Compound & Symmetry & Functional & Remark & Ti$_{3}$Sn–Zr$_{3}$Sn mixing energy (Pmmn endmembers as reference) [meV/atom] \\
\hline
ZrTi5Sn2 & Pmm2 & vdW-DF-cx & doubtful: it includes the strain energy of another functional's geometry & 28.42 \\